crystal	functional	remark	result
ZnSiAs2(100) grown on HfSe3(001)	r²SCAN+rVV10	-	work of separation 0.18 J/m²; shortest distance across 3.58 Å; interface dipole -0.01 eV
CoSi2 on Si(001), with segregated Hf	r²SCAN with HSE06 band edges	this method failed its lab check	electron barrier 0.40 eV; hole barrier 0.72 eV